| Crystal | System | Functional | Remark | ²⁷Al Fermi contact coupling A_iso [MHz] | Axial part b of the aluminum-27 hyperfine interaction (A∥ = A_iso + 2b) [MHz] |
|---|---|---|---|---|---|
| 2H-AlN | Au substitutional on Al, charge 0, spin 1, about C1 symmetry, nucleus: Al with 4 N at 1.87 to 1.90 Å, 3.14 Å from the atom with the most spin | PBEsol on HSE06 geometries | the isotropic part lacks core polarization | -4.16 | 0.38 |